{"formula": "monoclinic Al1 B1 Bi2 Ca2 O8", "sg": "Cm", "xc": "MACE-MPA-0+D3(BJ) (machine-learned potential)", "remark": "doubtful: the cell and its end members may not have kept one structure", "CaBiBO4–CaBiAlO4 mixing energy (C2/m endmembers as reference) [meV atom⁻¹]": 22.99}